Simulation summary

Formula  Symmetry  Case  Theory  Result
SnPd$_{3}$  No. 194  -  LDA (VWN)  density of states within about 0.2 eV of the Fermi level 0.351 states/eV per atom
NdRh₆Ge₄  P-6m2  -  SevenNet-0 (machine-learned potential)  volume 16 Å³ per atom
CsScMnI6  P312  -1.5% biaxial strain in the (0001) plane  HSE06  largest spin moment on one atom 4.510 μB
Ta$_{3}$AlC$_{4}$  No. 12  -  MACE-MPA-0 (machine-learned potential)  shear modulus (Hill average) 166.5 GPa; Young's modulus (Hill average) 426.6 GPa; Poisson's ratio (Hill average) 0.281; longitudinal speed of sound in a polycrystal 6.829 km/s; transverse speed of sound in a polycrystal 3.768 km/s; elastic Debye temperature 563.2 K
Y$_{2}$SO$_{6}$  No. 121  -  HSE12s  calculated smallest direct gap 7.556 eV
AlCdNO  No. 26  at the lattice parameters of ZnAlNO  TASK  calculated band gap 2.4 eV
Al$_{2}$InC  No. 194  -  PET-MAD-S 1.6 (machine-learned potential)  volume 15 Å³ per atom
InHf$_{2}$N  No. 166  +2% [11$\bar{2}$0] uniaxial strain, lateral dimensions fixed  r2SCAN  density of states within about 0.2 eV of the Fermi level 0.397 states/eV per atom; energy relative to the unstrained cell 5.653 meV/atom; uniaxial stress, positive in tension 5.246 GPa